Computed values

With rev-vdW-DF2//r2SCAN+rVV10, we obtain for tetrakis(dimethylamido)molybdenum adsorbed on TiN(111) capped by 1 ML O in the next-layer N positions, with one in three O bearing H (simulation cell cross-section 0.93 nm²) (remark: not checked against measurements; a lower, reacted state exists) an E_ads of the molecule (negative = bound) of -1.02 eV.

Calculations on tetrakis(dimethylamido)hafnium adsorbed on a full inhibitor layer of CF3COOH (bound by CF3COOH + OH* → C2O2F3* + H2O; 3.4 per nm²), less one molecule per cell, on amorphous SiO₂ with 4.1 OH/nm² (simulation cell cross-section 1.45 nm²) with r2SCAN+rVV10 (remark: not checked against measurements; one patch of a glass that a learned potential made; the slab has a lower form) yield an E_ads of the molecule (negative = bound) of -0.70 eV.